Calculated properties

At the ωB97X-D3(BJ) level, the gas-phase oxidative addition Rh(hfac)(CO)2 + N2H4 → Rh(hfac)(NH2)2(CO)2 (hfac: hexafluoroacetylacetonate) (remark: a species has a lower, rearranged form) shows a N–N distance of the broken bond in the product of 2.90 Å, a residual Mayer bond order of the cleaved N-N bond in the product of 0.00, a Rh-N distance of the shorter new bond in the product of 1.99 Å, a MBO of the shorter newly formed Rh–N bond in the product of 1.04, a product Rh-N bond length, longer new bond of 2.01 Å and a product-state Mayer bond order of the longer Rh-N bond formed of 1.07.